First-principles data

La4Sb2O9 (P1); r2SCANh; net spin moment: 0.0 μB/atom
CuTh4Se3 (I4/mmm); r2SCAN+rVV10; net spin moment: 0.0 μB/atom
monoclinic BaMn$_2$O$_9$P$_2$ (C2, #5); r2SCAN+U (remark: the magnetic order is undecided); net spin moment: 0.6 μB/atom
HAsO2 (Pna21); r2SCAN+rVV10; net spin moment: 0.0 μB/atom
orthorhombic Ru$_3$SiV$_2$ (Cmmm, #65); r2SCAN; net spin moment: 0.3 μB/atom
orthorhombic InTl$_2$ (Cmmm, #65); r2SCAN; net spin moment: 0.0 μB/atom
S4N2 (P42nm); r2SCAN; net spin moment: 0.0 μB/atom
monoclinic Ba$_3$In$_2$P$_4$ (C2/c, #15); r2SCAN+rVV10; net spin moment: 0.0 μB/atom
double perovskite O$_6$Sr$_2$TaY; HSE06; net spin moment: 0.0 μB/atom
monoclinic CdCu$_2$GeSe$_3$Te (Cm, #8); r2SCAN+rVV10; net spin moment: 0.0 μB/atom
orthorhombic NSiTi$_3$ (Cmcm, #63); r2SCAN; net spin moment: 0.0 μB/atom
InSnTe2 (R-3m); LDA; net spin moment: 0.0 μB/atom
CdSn2As2 (R-3m); r2SCAN; net spin moment: 0.0 μB/atom
rhombohedral Al$_4$C$_3$ (R-3m, #166); r2SCAN; net spin moment: 0.0 μB/atom
rhombohedral Bi$_3$TeY$_4$ (R-3m, #166); r2SCAN+rVV10; net spin moment: 0.0 μB/atom
orthorhombic B$_2$BaGa$_2$O$_7$ (Cmcm, #63); HSE06; net spin moment: 0.0 μB/atom